Computed values

With r2SCAN meta-GGA, we obtain for Ag2ZnSiSO3 (space group Pc) an average O nearest-neighbor distance of 1.620 Å and an average S nearest-neighbor distance of 2.201 Å.